Computed values

crystal	symmetry	method	result
LiC2HO2	P-1, triclinic	HSE06 hybrid DFT	calculated widest band gap in the vicinity of the Fermi level 4.593 eV; calculated HOMO-LUMO energy gap ΔE_HL 4.593 eV
Fe2Pt2Ni3	C2/m	HSE06 hybrid DFT	calculated E_g 0.00 eV